DFT results

According to HSE06, Al5Sb3Te3 (space group Cm) has a net moment of 0.00 μB per atom. According to r²SCAN, triclinic Ca₄MgZn(AsO₄)₄·4H₂O (space group P1̄) has a net moment of 0.00 μB per atom.